First-principles data

At the RPBE level, Ni solute at the Σ13 (431)/[-111] symmetrical tilt grain boundary of bcc Mo (1 solute atom per 1.01 nm²) (remark: only its sign in r2SCAN was checked against measurements) shows a ΔW_sep per solute atom (Rice-Wang), solute at the most stable site of either fracture surface, negative for embrittlement of -0.29 eV.
According to GGA-PBEsol, B solute in the Σ19 (331)/[1-10] symmetrical tilt grain boundary of fcc Cu (1 solute atom per 1.11 nm²) (remark: only its sign in r2SCAN was checked against measurements) has a Rice-Wang ΔW_sep per solute, no solute migration to a better surface site after cleavage (< 0 embrittling) of 1.01 eV.